Simulation summary

Q: What does r²SCAN+rVV10 on rev-vdW-DF2 geometries give for an ordered monolayer of the carboxylic acid C9H18O2 (R-COOH → RCOO* + ½ H2, R = octyl) on Nb(110) (clean surface) (3.72 molecules per nm², 2 per cell) (remark: not checked against measurements; a carboxylate has bent over, and binds through its carbon too)?
A: The SAM formation energy per molecule vs the unfunctionalized surface and gas-phase precursor (negative if exothermic) is -4.14 eV.

Task: estimate the BEEF-vdW on rev-vdW-DF2 geometries result for an ordered monolayer of C6H6O (R-OH → RO* + ½ H2, R = phenyl) on Ir(111) (clean surface) (4.49 molecules per nm², 2 per cell) (remark: not checked against measurements; a thicker slab probably binds a little more strongly).
Answer: SAM formation energy per molecule vs the unfunctionalized surface and gas-phase precursor (negative if exothermic) 0.19 eV

Task: estimate the rev-vdW-DF2 result for an ordered monolayer of the alkyne C8H6 (R-C≡CH → RCC* + ½ H2, R = phenyl) on Al(111) (clean surface) (4.15 molecules per nm², 2 per cell) (remark: not checked against measurements; a thicker slab binds a little more weakly).
Answer: SAM formation energy per molecule vs the unfunctionalized surface and gas-phase precursor (negative if exothermic) -1.01 eV and SAM formation energy per area vs the unfunctionalized surface and gas-phase precursor (favorable when negative) -4.2 eV/nm²

Q: What does BEEF-vdW on rev-vdW-DF2 geometries give for an ordered monolayer of the carboxylic acid C8H8O2 (R-COOH → RCOO* + ½ H2, R = benzyl) on Pt(111) (clean surface) (4.28 molecules per nm², 2 per cell) (remark: not checked against measurements)?
A: The SAM formation energy per molecule vs the unfunctionalized surface and gas-phase precursor (negative if exothermic) is 0.03 eV and the work function of the surface without the monolayer is 5.92 eV.

Task: estimate the r²SCAN+rVV10 on rev-vdW-DF2 geometries result for an ordered monolayer of the carboxylic acid C12H22O2 (R-COOH → RCOO* + ½ H2, R = undec-10-enyl) on Au(111) (clean surface) (3.92 molecules per nm², 2 per cell) (remark: not checked against measurements; without the herringbone reconstruction).
Answer: SAM formation energy per molecule vs the unfunctionalized surface and gas-phase precursor (negative if exothermic) -0.61 eV and work function of the surface without the monolayer 5.30 eV

Task: estimate the optB88-vdW on rev-vdW-DF2 geometries result for an ordered monolayer of the amine C8H19N (R-NH2 → RNH2*, R = octyl) on Re(0001) (clean surface) (3.81 molecules per nm², 1 per cell) (remark: not checked against measurements).
Answer: SAM formation energy per molecule vs the unfunctionalized surface and gas-phase precursor (negative if exothermic) -1.90 eV

Q: What does rev-vdW-DF2 give for an ordered monolayer of the sulfonic acid C18H38O3S (R-SO3H → RSO3* + H*, R = octadecyl, H* on a surface anion) on bare rutile TiO2(110) (2.61 molecules per nm², 1 per cell) (remark: not checked against measurements; sensitive to the slab's thickness)?
A: The SAM formation energy per molecule vs the unfunctionalized surface and gas-phase precursor (negative if exothermic) is -3.55 eV and the SAM formation energy per area vs the unfunctionalized surface and gas-phase precursor (favorable when negative) is -9.3 eV/nm².

Task: estimate the BEEF-vdW on rev-vdW-DF2 geometries result for an ordered monolayer of the carboxylic acid C11H5F17O2 (R-COOH → RCOO* + H*, R = 1H,1H,2H,2H-perfluorodecyl, H* on a surface anion) on bare wurtzite ZnO(10-10) (1.99 molecules per nm², 1 per cell) (remark: not checked against measurements).
Answer: SAM formation energy per molecule vs the unfunctionalized surface and gas-phase precursor (negative if exothermic) -2.91 eV

Q: What does BEEF-vdW on rev-vdW-DF2 geometries give for an ordered monolayer of the amine C4H11N (R-NH2 → RNH2*, R = butyl) on Ta(110) (clean surface) (4.35 molecules per nm², 1 per cell) (remark: not checked against measurements)?
A: The SAM formation energy per molecule vs the unfunctionalized surface and gas-phase precursor (negative if exothermic) is -0.98 eV and the work function of the surface without the monolayer is 5.01 eV.

Task: estimate the rev-vdW-DF2 result for an ordered monolayer of the thiol C7H8S (R-SH → RS* + H*, R = benzyl, H* on a surface anion) on unfunctionalized GaN(10-10) (2.43 molecules per nm², 2 per cell) (remark: not checked against measurements).
Answer: SAM formation energy per molecule vs the unfunctionalized surface and gas-phase precursor (negative if exothermic) -3.16 eV and SAM formation energy per area vs the unfunctionalized surface and gas-phase precursor (favorable when negative) -7.7 eV/nm²

Q: What does optB88-vdW on rev-vdW-DF2 geometries give for an ordered monolayer of the thiol C11H24OS (R-SH → RS* + H*, R = 11-hydroxyundecyl, H* on a surface anion) on unmodified ZrO2(-111) in the monoclinic phase (4.51 molecules per nm², 2 per cell) (remark: not checked against measurements; protons moved, so the layer isn't quite the equation's product)?
A: The SAM formation energy per molecule vs the unfunctionalized surface and gas-phase precursor (negative if exothermic) is -2.52 eV.

Task: estimate the BEEF-vdW on rev-vdW-DF2 geometries result for an ordered monolayer of the phosphonic acid C8H19O3P (R-PO(OH)2 → RPO3H* + H*, R = octyl, H* on a surface anion) on bare rutile SnO2(110) (2.33 molecules per nm², 1 per cell) (remark: not checked against measurements; sensitive to the slab's thickness; protons moved, so the layer isn't quite the equation's product).
Answer: SAM formation energy per molecule vs the unfunctionalized surface and gas-phase precursor (negative if exothermic) -3.57 eV